Calculations on the cleavage of the Si–N bond by aqueous OH⁻ in the Si(OH)$_3$-NHCH$_3$ cluster model of SiCN (explicit solvation by 3 further H2O, 1 mol dm⁻³ etchant, by an associative mechanism) with PBE0-D3(BJ)/SMD//B3LYP-D4 (remark: this method missed its lab check; in ωB97M-V/SMD it lies below a neighboring minimum, so is no barrier from that side) yield a ΔG‡ for H transfer via TS3 measured from the separated reactants at 25 °C of 1.2 kJ/mol. Calculations on the aqueous-phase attack of the OH⁻ ion that cleaves the Si–N bond of SiF$_3$-NHSiH$_3$ (a cluster representing silicon nitride) (explicit solvation by 3 further H2O, 1 mol dm⁻³ etchant, by an associative mechanism) with DLPNO-CCSD(T)/CBS//B3LYP-D4 plus ωB97M-V/SMD solvation (remark: this method missed its lab check; in ωB97M-V/SMD it lies below a neighboring minimum, so is no barrier from that side) yield a ΔG‡ for H transfer via TS3 measured from the separated reactants at 25 °C of -14.5 kJ/mol. Calculations on Ge–O bond cleavage in GeCl$_2$(OH)-OGeH$_3$ (a cluster model of GeO$_2$) by HF in aqueous solution (explicit solvation by 3 further H2O, 1 mol dm⁻³ etchant, by an associative mechanism) with ωB97M-V/SMD//B3LYP-D4 (remark: this method missed its lab check; the vibrations don't confirm a saddle) yield a Gibbs free energy of TS3 (Ge-O bond cleavage) relative to the separated reactants at 25 °C of 40.9 kJ/mol. With r2SCAN-D4/SMD//B3LYP-D4, we obtain for the aqueous cleavage of the Si-Ge bond of Si(GeH3)F2-GeH3 (a cluster model of SiGe) by water (3 further explicit waters, in pure water, associative path) (remark: this method missed its lab check; in ωB97M-V/SMD it lies below a neighboring minimum, so is no barrier from that side) a Gibbs free energy of TS3 (2 H transfers) relative to the separated reactants at 25 °C of 24.7 kJ/mol.